Relaxed structures from a DFT study of As on Si's site at the threading edge (a-type) dislocation in SiC (P63mc)

They can include metastable forms and reference structures, such as a clean host or a free molecule. Learned potentials proposed many of the starting structures, and made any amorphous part.

The defect in the dipole's cell (AsC240Si239, net moment 1 μB), relaxed in r2SCAN:
480
Lattice="13.9724 -16.1839 0.0157 16.7774 16.1839 -0.0009 0 0 10.0766" pbc="T T T"
Si 3.008 -3.278 0.005
Si 8.898 -3.333 0.009
Si 11.844 -3.199 0.009
Si 9.937 -0.521 0.007
Si 12.947 -0.444 0.006
Si 16 -0.385 0.008
Si 23.37 -0.291 0.019
Si 4.056 2.112 0.011
Si 7.648 2.104 0.023
Si 10.844 2.247 0.003
Si 9.008 4.923 0.001
Si 4.803 -0.777 0.077
Si 7.105 -0.802 0.111
Si 19.131 -0.261 0.06
C 5.954 -3.481 1.849
C 19.749 2.531 1.845
C 14.857 -13.965 1.899
C 10.436 -11.253 1.888
C 13.503 -11.275 1.897
C 16.636 -11.307 1.907
C 8.997 -8.604 1.883
C 12.039 -8.607 1.892
C 15.118 -8.587 1.9
C 18.237 -8.551 1.906
C 21.332 -8.52 1.909
C 7.481 -6.018 1.876
C 10.498 -5.966 1.887
C 13.525 -5.906 1.896
C 16.611 -5.843 1.899
C 19.759 -5.695 1.912
C 22.891 -5.718 1.905
C 8.898 -3.365 1.885
C 3.022 -3.274 1.887
C 11.841 -3.225 1.897
C 14.871 -3.166 1.901
C 17.994 -3.053 1.907
C 24.626 -3.07 1.904
C 21.372 -2.841 1.898
C 7.281 -0.756 1.939
C 4.671 -0.689 1.926
C 1.841 -0.497 1.874
C 10.018 -0.541 1.886
C 12.947 -0.454 1.89
C 15.935 -0.393 1.892
C 26.563 -0.413 1.898
C 29.606 -0.446 1.896
C 23.517 -0.305 1.895
C 18.828 -0.136 1.886
C 4.117 2.097 1.896
C 7.509 2.063 1.905
C 10.771 2.22 1.894
C 13.871 2.299 1.885
C 25.516 2.308 1.879
C 28.53 2.25 1.891
C 16.836 2.401 1.866
C 22.598 2.453 1.86
C 5.823 4.826 1.893
C 8.976 4.898 1.901
C 12.1 4.981 1.892
C 15.156 5.035 1.883
C 24.195 5.011 1.877
C 18.165 5.085 1.876
C 21.187 5.111 1.877
C 22.724 7.633 1.877
C 10.466 7.689 1.892
C 13.564 7.699 1.887
C 16.616 7.705 1.882
C 19.654 7.676 1.878
C 21.2 10.204 1.874
C 18.18 10.319 1.882
C 12.059 10.39 1.887
C 15.142 10.37 1.885
C 16.823 13.025 1.886
C 13.773 13.059 1.887
Si 13.225 -14.861 2.525
Si 11.929 -12.162 2.524
Si 15.027 -12.182 2.523
Si 10.502 -9.495 2.524
Si 13.568 -9.494 2.525
Si 16.675 -9.486 2.526
Si 19.792 -9.495 2.525
Si 8.997 -6.868 2.523
Si 5.946 -6.833 2.521
Si 12.026 -6.84 2.525
Si 15.09 -6.786 2.525
Si 18.214 -6.694 2.527
Si 21.323 -6.65 2.529
Si 4.448 -4.261 2.515
Si 7.45 -4.302 2.516
Si 10.412 -4.214 2.523
Si 13.399 -4.121 2.526
Si 16.492 -4.038 2.527
Si 26.144 -4.006 2.531
Si 22.957 -3.873 2.534
Si 19.714 -3.797 2.539
Si 5.969 -1.782 2.511
Si 8.715 -1.618 2.523
Si 3.19 -1.513 2.533
Si 11.552 -1.438 2.523
Si 14.525 -1.378 2.524
Si 17.582 -1.282 2.53
Si 24.947 -1.3 2.531
Si 28.024 -1.349 2.529
Si 5.731 0.964 2.469
Si 9.283 1.184 2.506
Si 2.382 1.252 2.504
Si 12.429 1.322 2.515
Si 15.459 1.388 2.518
Si 26.946 1.356 2.524
Si 23.965 1.452 2.516
Si 18.373 1.555 2.497
Si 21.134 1.552 2.549
Si 4.217 3.917 2.5
Si 7.423 3.903 2.501
Si 10.59 4.026 2.511
Si 13.678 4.09 2.515
Si 25.66 4.071 2.519
Si 16.695 4.155 2.513
Si 19.693 4.244 2.514
Si 22.657 4.188 2.519
Si 8.927 6.738 2.515
Si 24.232 6.748 2.52
Si 12.032 6.785 2.516
Si 15.101 6.806 2.517
Si 18.134 6.822 2.518
Si 21.184 6.825 2.521
Si 19.667 9.4 2.52
Si 10.475 9.515 2.515
Si 13.588 9.483 2.516
Si 16.643 9.46 2.519
Si 15.263 12.141 2.517
Si 18.27 12.068 2.52
Si 17.072 14.8 2.515
Si 21.824 -1.003 2.58
C 5.951 -1.87 4.328
C 13.273 -14.867 4.425
C 11.951 -12.171 4.42
C 15.044 -12.186 4.423
C 10.509 -9.505 4.415
C 13.576 -9.501 4.421
C 16.681 -9.489 4.428
C 19.793 -9.509 4.434
C 9 -6.879 4.406
C 12.024 -6.853 4.416
C 5.943 -6.841 4.401
C 15.086 -6.794 4.426
C 18.215 -6.701 4.434
C 21.324 -6.664 4.437
C 4.442 -4.29 4.387
C 7.451 -4.333 4.391
C 10.407 -4.242 4.406
C 13.375 -4.138 4.42
C 16.469 -4.048 4.43
C 26.169 -4.014 4.432
C 22.977 -3.914 4.446
C 19.718 -3.791 4.444
C 8.741 -1.697 4.402
C 3.233 -1.535 4.407
C 11.508 -1.466 4.416
C 14.469 -1.4 4.417
C 28.077 -1.362 4.423
C 17.476 -1.3 4.422
C 25.008 -1.307 4.421
C 22.013 -1.229 4.387
C 5.667 1.05 4.415
C 9.254 1.18 4.423
C 2.418 1.256 4.416
C 12.373 1.309 4.42
C 26.993 1.346 4.419
C 15.398 1.366 4.418
C 24.004 1.427 4.407
C 18.317 1.565 4.393
C 21.15 1.73 4.351
C 4.22 3.926 4.411
C 7.412 3.875 4.415
C 10.575 4.013 4.415
C 13.657 4.073 4.415
C 16.677 4.138 4.411
C 25.675 4.058 4.414
C 22.676 4.203 4.398
C 19.672 4.261 4.394
C 8.921 6.722 4.418
C 24.238 6.748 4.405
C 12.028 6.772 4.416
C 15.095 6.795 4.412
C 18.124 6.82 4.402
C 21.181 6.823 4.399
C 19.663 9.39 4.398
C 10.481 9.498 4.421
C 13.596 9.474 4.414
C 16.648 9.454 4.406
C 15.288 12.131 4.409
C 18.288 12.058 4.4
C 17.124 14.783 4.41
As 19.024 -0.216 4.925
Si 14.887 -13.972 5.046
Si 10.449 -11.263 5.044
Si 13.517 -11.283 5.043
Si 16.642 -11.312 5.04
Si 9.001 -8.61 5.043
Si 12.041 -8.617 5.044
Si 15.118 -8.594 5.044
Si 18.237 -8.563 5.045
Si 21.331 -8.535 5.047
Si 7.477 -6.037 5.042
Si 10.493 -5.983 5.044
Si 13.513 -5.917 5.044
Si 16.601 -5.85 5.047
Si 19.756 -5.712 5.045
Si 5.95 -3.527 5.046
Si 8.888 -3.422 5.048
Si 3.047 -3.29 5.034
Si 11.81 -3.242 5.043
Si 14.831 -3.175 5.044
Si 24.66 -3.072 5.05
Si 4.786 -0.707 5.001
Si 12.881 -0.471 5.048
Si 15.871 -0.406 5.05
Si 26.624 -0.422 5.047
Si 23.559 -0.316 5.037
Si 7.498 2.02 5.038
Si 4.115 2.11 5.021
Si 10.744 2.212 5.039
Si 28.565 2.24 5.047
Si 13.833 2.28 5.043
Si 25.543 2.291 5.048
Si 19.71 2.541 5.049
Si 22.636 2.462 5.043
Si 5.822 4.812 5.03
Si 8.967 4.873 5.028
Si 12.089 4.966 5.034
Si 15.144 5.02 5.038
Si 24.209 5.014 5.042
Si 18.147 5.084 5.039
Si 21.183 5.101 5.032
Si 22.72 7.626 5.039
Si 10.468 7.671 5.033
Si 13.565 7.689 5.036
Si 16.614 7.7 5.037
Si 19.651 7.668 5.037
Si 21.197 10.19 5.039
Si 18.189 10.312 5.035
Si 12.072 10.383 5.036
Si 15.155 10.364 5.036
Si 16.856 13.016 5.035
Si 13.809 13.054 5.033
Si 22.905 -5.746 5.05
Si 17.955 -3.054 5.053
Si 21.419 -2.904 5.067
Si 7.257 -1.018 5.097
Si 9.948 -0.56 5.064
Si 1.918 -0.507 5.056
Si 29.669 -0.455 5.053
Si 16.799 2.373 5.056
C 14.874 -13.966 6.941
C 13.509 -11.27 6.933
C 16.633 -11.303 6.936
C 10.445 -11.249 6.93
C 9.006 -8.584 6.923
C 12.04 -8.598 6.93
C 15.117 -8.585 6.937
C 18.236 -8.566 6.944
C 21.333 -8.535 6.946
C 7.483 -6.004 6.916
C 10.491 -5.949 6.925
C 13.517 -5.899 6.934
C 16.609 -5.845 6.943
C 19.75 -5.725 6.946
C 5.951 -3.503 6.907
C 8.865 -3.352 6.914
C 3.04 -3.286 6.904
C 11.806 -3.219 6.927
C 14.848 -3.165 6.934
C 17.987 -3.068 6.947
C 24.608 -3.059 6.946
C 5.128 -0.787 6.875
C 6.766 -0.809 6.89
C 2.041 -0.511 6.938
C 9.794 -0.546 6.942
C 12.853 -0.464 6.934
C 29.689 -0.452 6.94
C 15.883 -0.411 6.932
C 26.615 -0.418 6.936
C 18.89 -0.309 6.927
C 23.571 -0.331 6.915
C 4.113 2.116 6.925
C 7.582 2.094 6.936
C 10.788 2.233 6.935
C 28.552 2.247 6.935
C 13.866 2.294 6.933
C 25.53 2.302 6.932
C 16.859 2.355 6.936
C 22.636 2.536 6.899
C 19.742 2.566 6.906
C 5.832 4.805 6.932
C 8.992 4.909 6.923
C 12.106 4.989 6.927
C 15.163 5.028 6.926
C 24.211 5.047 6.92
C 18.16 5.105 6.916
C 21.185 5.16 6.9
C 10.469 7.691 6.929
C 13.568 7.704 6.926
C 16.616 7.718 6.92
C 19.649 7.699 6.912
C 22.725 7.661 6.915
C 21.197 10.215 6.912
C 18.184 10.329 6.915
C 12.057 10.4 6.93
C 15.149 10.381 6.923
C 16.851 13.028 6.919
C 13.787 13.065 6.923
C 22.88 -5.72 6.951
C 21.31 -2.85 6.962
Si 4.577 -2.497 7.545
Si 22.331 0.836 7.541
Si 16.528 -13.107 7.569
Si 13.365 -13.048 7.567
Si 11.994 -10.369 7.564
Si 15.086 -10.387 7.564
Si 18.231 -10.423 7.566
Si 8.967 -10.319 7.564
Si 7.489 -7.719 7.562
Si 10.521 -7.706 7.564
Si 13.566 -7.689 7.564
Si 16.66 -7.665 7.565
Si 19.776 -7.597 7.566
Si 22.877 -7.575 7.57
Si 5.955 -5.187 7.563
Si 8.959 -5.098 7.567
Si 11.962 -5.004 7.563
Si 15.017 -4.963 7.564
Si 18.127 -4.879 7.565
Si 24.493 -4.858 7.567
Si 21.309 -4.755 7.571
Si 7.337 -2.546 7.569
Si 10.238 -2.329 7.564
Si 13.245 -2.254 7.562
Si 16.313 -2.193 7.564
Si 26.265 -2.19 7.567
Si 19.488 -2.056 7.567
Si 23.085 -2.073 7.569
Si 3.759 0.341 7.566
Si 8.081 0.339 7.586
Si 0.568 0.446 7.559
Si 11.222 0.455 7.569
Si 14.279 0.514 7.567
Si 25.175 0.539 7.568
Si 28.222 0.48 7.569
Si 17.284 0.582 7.564
Si 20.102 0.878 7.553
Si 5.841 2.933 7.569
Si 9.122 3.098 7.558
Si 12.273 3.196 7.56
Si 27.083 3.172 7.566
Si 15.315 3.252 7.565
Si 24.136 3.317 7.563
Si 18.249 3.375 7.564
Si 21.197 3.467 7.55
Si 7.388 5.785 7.553
Si 10.519 5.869 7.554
Si 13.615 5.917 7.557
Si 22.717 5.947 7.56
Si 16.644 5.966 7.559
Si 19.661 5.982 7.558
Si 21.19 8.502 7.558
Si 12.023 8.601 7.555
Si 15.101 8.609 7.556
Si 18.145 8.585 7.556
Si 19.729 11.153 7.556
Si 13.639 11.286 7.554
Si 16.707 11.259 7.555
Si 18.426 13.899 7.554
Si 15.387 13.959 7.553
C 8.955 -10.315 9.446
C 7.491 -7.703 9.442
C 5.96 -5.156 9.434
C 8.976 -5.08 9.45
C 4.52 -2.482 9.428
C 7.395 -2.504 9.436
C 3.569 0.37 9.434
C 8.277 0.38 9.443
C 17.424 0.608 9.45
C 22.043 0.838 9.433
C 20.406 0.87 9.437
C 15.357 3.272 9.446
C 24.101 3.317 9.434
C 18.295 3.379 9.429
C 21.204 3.511 9.416
C 16.658 5.971 9.444
C 19.666 5.999 9.437
C 22.721 5.964 9.437
C 21.195 8.515 9.44
C 15.1 8.616 9.449
C 18.142 8.593 9.444
C 19.715 11.16 9.445
C 16.691 11.269 9.448
C 18.376 13.911 9.446
C 15.339 13.967 9.448
C 14.442 -15.724 9.458
C 16.499 -13.097 9.472
C 13.328 -13.037 9.461
C 11.981 -10.36 9.456
C 15.075 -10.379 9.466
C 18.231 -10.422 9.473
C 10.522 -7.697 9.452
C 13.568 -7.678 9.461
C 16.664 -7.659 9.467
C 19.775 -7.585 9.474
C 22.877 -7.567 9.474
C 11.979 -4.987 9.458
C 15.035 -4.949 9.463
C 18.14 -4.867 9.468
C 24.48 -4.851 9.468
C 21.311 -4.752 9.478
C 10.29 -2.303 9.454
C 13.298 -2.236 9.46
C 16.37 -2.18 9.466
C 26.217 -2.184 9.467
C 19.557 -2.055 9.489
C 23.034 -2.078 9.472
C 11.332 0.479 9.451
C 14.374 0.533 9.455
C 28.139 0.49 9.46
C 25.049 0.552 9.459
C 5.846 2.894 9.467
C 9.154 3.116 9.465
C 12.314 3.214 9.457
C 27.046 3.184 9.451
C 7.39 5.789 9.461
C 10.53 5.882 9.459
C 13.628 5.93 9.451
C 12.022 8.609 9.453
C 13.622 11.294 9.45
Si 14.824 -13.96 10.085
Si 13.489 -11.263 10.084
Si 16.617 -11.298 10.086
Si 10.425 -11.239 10.081
Si 8.997 -8.578 10.081
Si 12.036 -8.59 10.082
Si 15.113 -8.577 10.083
Si 18.235 -8.56 10.084
Si 21.333 -8.525 10.087
Si 7.483 -5.982 10.081
Si 10.5 -5.941 10.082
Si 13.528 -5.885 10.082
Si 16.618 -5.833 10.081
Si 19.751 -5.722 10.088
Si 22.881 -5.717 10.083
Si 5.951 -3.439 10.064
Si 14.886 -3.145 10.084
Si 18.021 -3.046 10.085
Si 24.582 -3.047 10.084
Si 21.314 -2.881 10.078
Si 1.909 -0.498 10.068
Si 26.517 -0.404 10.088
Si 29.606 -0.442 10.087
Si 13.926 2.309 10.076
Si 25.476 2.315 10.077
Si 28.502 2.256 10.082
Si 16.923 2.375 10.068
Si 22.572 2.517 10.07
Si 19.817 2.552 10.064
Si 5.832 4.806 10.07
Si 12.128 5.001 10.076
Si 15.184 5.042 10.075
Si 24.19 5.044 10.078
Si 18.186 5.107 10.076
Si 21.189 5.175 10.083
Si 10.475 7.7 10.072
Si 13.572 7.713 10.073
Si 16.622 7.721 10.076
Si 19.654 7.711 10.078
Si 22.728 7.671 10.078
Si 21.201 10.235 10.078
Si 18.174 10.334 10.077
Si 12.049 10.409 10.07
Si 15.139 10.388 10.074
Si 16.815 13.04 10.076
Si 13.753 13.076 10.073

The defect in the dipole's cell (AsC240Si239, charge -1), relaxed in r2SCAN:
480
Lattice="13.9724 -16.1839 0.0157 16.7774 16.1839 -0.0009 0 0 10.0766" pbc="T T T"
Si 3.007 -3.276 0.006
Si 8.899 -3.331 0.01
Si 11.848 -3.197 0.008
Si 24.574 -3.046 0.013
Si 9.94 -0.521 0.006
Si 12.954 -0.442 0.006
Si 16.011 -0.381 0.01
Si 26.51 -0.403 0.014
Si 23.369 -0.288 0.024
Si 4.053 2.112 0.01
Si 7.649 2.103 0.022
Si 21.187 5.177 0.013
Si 19.653 7.713 0.004
Si 16.812 13.042 0.001
Si 13.747 13.079 -0.002
Si 4.802 -0.776 0.077
Si 7.106 -0.801 0.111
Si 19.132 -0.251 0.1
C 19.736 2.545 1.848
C 14.854 -13.964 1.899
C 13.501 -11.273 1.897
C 16.634 -11.308 1.906
C 10.435 -11.249 1.889
C 8.998 -8.598 1.885
C 12.039 -8.604 1.893
C 15.118 -8.586 1.899
C 18.236 -8.555 1.905
C 21.332 -8.528 1.908
C 7.481 -6.015 1.878
C 10.5 -5.963 1.888
C 13.526 -5.905 1.895
C 16.613 -5.841 1.898
C 19.758 -5.708 1.909
C 22.894 -5.732 1.906
C 5.954 -3.479 1.85
C 8.899 -3.363 1.886
C 3.021 -3.271 1.888
C 11.842 -3.224 1.896
C 14.871 -3.167 1.898
C 17.997 -3.051 1.904
C 24.624 -3.075 1.907
C 21.374 -2.922 1.891
C 7.28 -0.756 1.939
C 4.67 -0.687 1.926
C 1.84 -0.495 1.875
C 10.016 -0.542 1.885
C 12.941 -0.454 1.889
C 15.922 -0.398 1.891
C 26.568 -0.414 1.901
C 29.606 -0.445 1.897
C 23.569 -0.298 1.888
C 18.846 -0.142 1.904
C 4.114 2.097 1.896
C 7.508 2.062 1.904
C 10.772 2.219 1.893
C 13.871 2.3 1.882
C 25.517 2.314 1.881
C 28.528 2.252 1.892
C 16.841 2.401 1.865
C 22.606 2.472 1.866
C 5.822 4.822 1.892
C 8.976 4.894 1.9
C 12.1 4.979 1.89
C 15.156 5.037 1.882
C 24.197 5.021 1.88
C 18.16 5.095 1.876
C 21.184 5.116 1.883
C 22.723 7.639 1.88
C 10.468 7.682 1.892
C 13.563 7.699 1.887
C 16.613 7.711 1.883
C 19.652 7.681 1.881
C 21.199 10.208 1.876
C 18.178 10.323 1.884
C 12.058 10.388 1.888
C 15.14 10.373 1.886
C 16.821 13.027 1.887
C 13.77 13.06 1.888
Si 13.22 -14.86 2.526
Si 11.926 -12.161 2.525
Si 15.024 -12.181 2.522
Si 10.502 -9.492 2.525
Si 13.568 -9.492 2.525
Si 16.674 -9.486 2.525
Si 19.791 -9.498 2.524
Si 8.999 -6.864 2.524
Si 5.945 -6.83 2.523
Si 12.028 -6.837 2.525
Si 15.093 -6.782 2.524
Si 18.214 -6.697 2.526
Si 21.325 -6.657 2.529
Si 4.447 -4.259 2.516
Si 7.45 -4.3 2.517
Si 10.415 -4.212 2.523
Si 13.404 -4.118 2.524
Si 16.499 -4.029 2.525
Si 26.139 -4.007 2.534
Si 22.96 -3.888 2.546
Si 19.703 -3.812 2.542
Si 5.968 -1.78 2.511
Si 8.714 -1.617 2.522
Si 3.189 -1.51 2.533
Si 11.552 -1.436 2.521
Si 14.526 -1.375 2.516
Si 17.607 -1.251 2.517
Si 24.949 -1.303 2.539
Si 28.022 -1.347 2.53
Si 5.728 0.966 2.468
Si 9.286 1.184 2.504
Si 2.378 1.254 2.504
Si 12.434 1.322 2.512
Si 15.466 1.385 2.509
Si 26.94 1.356 2.527
Si 18.381 1.517 2.492
Si 23.964 1.459 2.526
Si 4.215 3.917 2.499
Si 7.422 3.901 2.499
Si 10.592 4.024 2.509
Si 13.681 4.089 2.513
Si 25.656 4.075 2.522
Si 16.696 4.151 2.51
Si 22.66 4.201 2.532
Si 19.683 4.252 2.526
Si 8.928 6.734 2.514
Si 12.034 6.782 2.516
Si 15.1 6.806 2.517
Si 18.13 6.827 2.52
Si 21.181 6.828 2.525
Si 24.233 6.754 2.523
Si 19.665 9.403 2.522
Si 10.475 9.507 2.516
Si 13.587 9.483 2.517
Si 16.641 9.464 2.52
Si 15.259 12.144 2.519
Si 18.268 12.071 2.522
Si 17.07 14.802 2.516
As 21.707 -0.9 2.585
Si 21.133 1.665 2.615
C 5.953 -1.867 4.329
C 13.265 -14.865 4.426
C 11.946 -12.169 4.42
C 15.04 -12.185 4.423
C 10.509 -9.502 4.416
C 13.575 -9.499 4.421
C 16.679 -9.49 4.427
C 19.793 -9.513 4.433
C 9.002 -6.873 4.407
C 5.944 -6.835 4.404
C 12.026 -6.85 4.416
C 15.089 -6.79 4.425
C 18.215 -6.707 4.433
C 21.326 -6.676 4.436
C 4.441 -4.285 4.389
C 7.452 -4.329 4.393
C 10.411 -4.238 4.406
C 13.382 -4.134 4.419
C 16.481 -4.04 4.43
C 26.164 -4.013 4.435
C 19.722 -3.815 4.443
C 8.745 -1.695 4.402
C 3.232 -1.531 4.408
C 11.517 -1.464 4.416
C 14.489 -1.398 4.414
C 28.062 -1.358 4.426
C 17.558 -1.287 4.411
C 24.969 -1.303 4.429
C 21.869 -1.206 4.448
C 5.662 1.052 4.415
C 9.257 1.18 4.422
C 2.413 1.258 4.416
C 12.379 1.31 4.418
C 26.98 1.348 4.421
C 15.406 1.372 4.413
C 23.981 1.428 4.412
C 18.318 1.563 4.395
C 21.126 1.692 4.379
C 4.217 3.925 4.41
C 7.412 3.873 4.414
C 10.577 4.011 4.414
C 13.659 4.074 4.413
C 25.669 4.061 4.416
C 16.674 4.15 4.408
C 22.677 4.215 4.408
C 19.658 4.278 4.403
C 8.922 6.716 4.417
C 12.03 6.768 4.416
C 15.094 6.8 4.411
C 18.119 6.834 4.404
C 21.179 6.832 4.402
C 24.24 6.757 4.408
C 19.662 9.397 4.4
C 10.486 9.484 4.421
C 13.595 9.477 4.415
C 16.645 9.462 4.407
C 15.284 12.136 4.411
C 18.286 12.064 4.401
C 17.118 14.787 4.412
C 22.98 -3.944 4.45
Si 14.88 -13.971 5.046
Si 10.442 -11.263 5.045
Si 13.513 -11.282 5.043
Si 16.638 -11.312 5.039
Si 9 -8.605 5.045
Si 12.041 -8.615 5.044
Si 15.118 -8.591 5.043
Si 18.237 -8.563 5.044
Si 21.332 -8.539 5.045
Si 7.478 -6.034 5.043
Si 10.495 -5.98 5.044
Si 13.517 -5.913 5.044
Si 16.607 -5.843 5.045
Si 22.911 -5.757 5.049
Si 19.76 -5.715 5.042
Si 5.95 -3.524 5.047
Si 8.891 -3.42 5.049
Si 3.046 -3.286 5.035
Si 11.817 -3.24 5.042
Si 14.845 -3.171 5.042
Si 17.983 -3.043 5.046
Si 21.425 -2.906 5.045
Si 4.787 -0.704 5.001
Si 12.895 -0.47 5.045
Si 15.896 -0.397 5.04
Si 26.595 -0.423 5.046
Si 23.474 -0.327 5.031
Si 18.864 -0.115 4.994
Si 7.5 2.02 5.038
Si 4.111 2.111 5.021
Si 10.75 2.211 5.037
Si 28.553 2.24 5.047
Si 13.842 2.281 5.039
Si 25.52 2.288 5.048
Si 16.809 2.387 5.046
Si 19.724 2.538 5.034
Si 22.593 2.457 5.032
Si 5.821 4.811 5.029
Si 8.969 4.871 5.026
Si 12.093 4.963 5.033
Si 15.146 5.024 5.036
Si 24.202 5.019 5.045
Si 18.146 5.096 5.04
Si 21.178 5.104 5.034
Si 22.719 7.629 5.042
Si 10.471 7.665 5.032
Si 13.564 7.69 5.036
Si 16.611 7.708 5.038
Si 19.649 7.673 5.039
Si 21.196 10.194 5.041
Si 18.187 10.317 5.037
Si 12.069 10.383 5.036
Si 15.152 10.369 5.037
Si 16.851 13.019 5.036
Si 13.8 13.057 5.035
Si 24.643 -3.074 5.05
Si 7.26 -1.017 5.097
Si 9.955 -0.56 5.063
Si 1.914 -0.505 5.057
Si 29.657 -0.454 5.054
C 14.87 -13.965 6.941
C 13.507 -11.269 6.933
C 16.63 -11.304 6.935
C 10.442 -11.246 6.931
C 9.007 -8.58 6.925
C 12.041 -8.596 6.931
C 15.117 -8.583 6.936
C 18.236 -8.568 6.943
C 21.334 -8.54 6.945
C 7.484 -6.001 6.918
C 10.494 -5.946 6.926
C 13.52 -5.896 6.934
C 16.613 -5.843 6.942
C 19.753 -5.73 6.944
C 5.951 -3.501 6.908
C 3.039 -3.283 6.905
C 8.867 -3.349 6.915
C 11.811 -3.217 6.927
C 14.856 -3.162 6.933
C 17.998 -3.063 6.944
C 24.604 -3.061 6.949
C 5.129 -0.785 6.876
C 6.768 -0.808 6.889
C 2.037 -0.509 6.938
C 9.799 -0.546 6.941
C 12.862 -0.463 6.932
C 29.683 -0.45 6.941
C 15.9 -0.409 6.924
C 26.607 -0.418 6.936
C 18.94 -0.305 6.866
C 23.557 -0.333 6.916
C 4.11 2.116 6.925
C 7.583 2.093 6.935
C 10.791 2.233 6.933
C 28.547 2.249 6.935
C 13.871 2.295 6.93
C 25.524 2.304 6.932
C 16.861 2.365 6.927
C 22.633 2.543 6.9
C 19.74 2.576 6.904
C 5.831 4.803 6.931
C 8.993 4.906 6.922
C 12.108 4.987 6.925
C 15.162 5.033 6.924
C 18.157 5.115 6.919
C 24.21 5.054 6.923
C 21.183 5.167 6.904
C 10.47 7.686 6.929
C 13.567 7.706 6.926
C 16.613 7.724 6.921
C 19.648 7.705 6.915
C 22.725 7.666 6.917
C 21.196 10.219 6.914
C 18.182 10.334 6.917
C 12.056 10.399 6.93
C 15.147 10.384 6.925
C 16.848 13.032 6.92
C 13.782 13.067 6.925
C 22.883 -5.731 6.951
C 21.319 -2.866 6.955
Si 4.577 -2.495 7.546
Si 22.326 0.843 7.548
Si 16.524 -13.107 7.568
Si 13.359 -13.047 7.567
Si 11.991 -10.368 7.564
Si 15.084 -10.386 7.564
Si 18.23 -10.423 7.565
Si 8.965 -10.316 7.567
Si 7.488 -7.717 7.564
Si 10.521 -7.703 7.565
Si 13.567 -7.687 7.564
Si 16.662 -7.662 7.564
Si 19.778 -7.597 7.564
Si 22.878 -7.578 7.57
Si 5.955 -5.185 7.564
Si 8.961 -5.096 7.568
Si 11.966 -5.002 7.563
Si 15.022 -4.959 7.563
Si 18.133 -4.874 7.563
Si 24.49 -4.859 7.568
Si 21.315 -4.758 7.566
Si 7.339 -2.545 7.57
Si 10.243 -2.328 7.564
Si 13.254 -2.252 7.561
Si 16.327 -2.191 7.561
Si 26.256 -2.189 7.568
Si 23.076 -2.073 7.569
Si 19.509 -2.049 7.551
Si 3.756 0.342 7.566
Si 8.084 0.339 7.585
Si 0.562 0.447 7.559
Si 11.23 0.455 7.568
Si 14.292 0.515 7.564
Si 25.161 0.538 7.563
Si 28.212 0.48 7.569
Si 17.299 0.596 7.554
Si 20.111 0.886 7.55
Si 5.84 2.932 7.568
Si 9.125 3.097 7.556
Si 12.278 3.195 7.558
Si 27.075 3.172 7.566
Si 15.32 3.255 7.562
Si 24.128 3.32 7.563
Si 18.253 3.381 7.562
Si 21.194 3.469 7.553
Si 7.389 5.783 7.552
Si 10.521 5.867 7.553
Si 13.615 5.918 7.556
Si 22.714 5.949 7.563
Si 16.643 5.97 7.56
Si 19.66 5.986 7.561
Si 21.189 8.505 7.56
Si 12.022 8.6 7.555
Si 15.099 8.612 7.557
Si 18.143 8.588 7.558
Si 19.727 11.155 7.557
Si 13.635 11.288 7.555
Si 16.704 11.261 7.556
Si 18.423 13.901 7.555
Si 15.381 13.96 7.554
C 8.955 -10.31 9.448
C 7.491 -7.7 9.444
C 5.96 -5.154 9.436
C 4.52 -2.48 9.429
C 7.395 -2.503 9.436
C 3.568 0.37 9.434
C 8.278 0.379 9.442
C 11.334 0.479 9.449
C 17.431 0.611 9.434
C 22.041 0.844 9.445
C 20.403 0.873 9.443
C 15.358 3.276 9.443
C 24.099 3.322 9.436
C 18.295 3.385 9.428
C 21.202 3.517 9.421
C 16.656 5.977 9.445
C 19.665 6.005 9.44
C 22.719 5.968 9.441
C 21.194 8.519 9.442
C 15.097 8.62 9.449
C 18.14 8.597 9.445
C 19.714 11.163 9.446
C 16.689 11.272 9.45
C 18.374 13.913 9.447
C 15.336 13.969 9.449
C 14.44 -15.723 9.459
C 16.497 -13.097 9.471
C 13.325 -13.036 9.461
C 11.98 -10.358 9.457
C 15.074 -10.378 9.465
C 18.23 -10.424 9.472
C 10.523 -7.694 9.453
C 13.569 -7.676 9.461
C 16.665 -7.658 9.466
C 19.776 -7.59 9.472
C 22.877 -7.574 9.474
C 8.977 -5.078 9.45
C 11.981 -4.985 9.458
C 15.038 -4.947 9.461
C 18.144 -4.867 9.466
C 24.478 -4.853 9.47
C 21.312 -4.762 9.475
C 10.292 -2.303 9.454
C 13.302 -2.235 9.458
C 16.375 -2.179 9.463
C 26.213 -2.183 9.469
C 23.03 -2.078 9.477
C 19.565 -2.05 9.482
C 14.377 0.535 9.452
C 28.135 0.491 9.461
C 25.048 0.555 9.456
C 5.844 2.892 9.465
C 9.155 3.114 9.464
C 12.315 3.213 9.454
C 27.043 3.187 9.451
C 7.389 5.785 9.459
C 10.53 5.878 9.457
C 13.627 5.931 9.45
C 12.02 8.608 9.453
C 13.619 11.295 9.451
Si 14.82 -13.96 10.085
Si 13.487 -11.262 10.083
Si 16.615 -11.298 10.085
Si 10.422 -11.238 10.082
Si 8.997 -8.575 10.083
Si 12.036 -8.588 10.082
Si 15.114 -8.575 10.082
Si 18.235 -8.561 10.083
Si 21.333 -8.529 10.086
Si 7.483 -5.98 10.082
Si 10.502 -5.939 10.083
Si 13.531 -5.882 10.082
Si 16.623 -5.829 10.08
Si 19.752 -5.725 10.085
Si 22.881 -5.722 10.085
Si 5.951 -3.438 10.065
Si 14.894 -3.141 10.083
Si 18.032 -3.039 10.085
Si 21.31 -2.884 10.07
Si 1.906 -0.497 10.069
Si 29.601 -0.44 10.088
Si 10.848 2.246 10.078
Si 13.932 2.31 10.074
Si 25.47 2.316 10.078
Si 28.496 2.257 10.083
Si 16.928 2.374 10.067
Si 22.568 2.522 10.078
Si 19.816 2.551 10.07
Si 5.831 4.804 10.069
Si 9.009 4.92 10.076
Si 12.129 4.999 10.074
Si 15.185 5.042 10.074
Si 24.187 5.046 10.081
Si 18.185 5.109 10.078
Si 10.475 7.697 10.072
Si 13.571 7.714 10.074
Si 16.619 7.724 10.077
Si 22.727 7.673 10.081
Si 21.2 10.237 10.079
Si 18.172 10.337 10.078
Si 12.046 10.409 10.072
Si 15.135 10.39 10.075
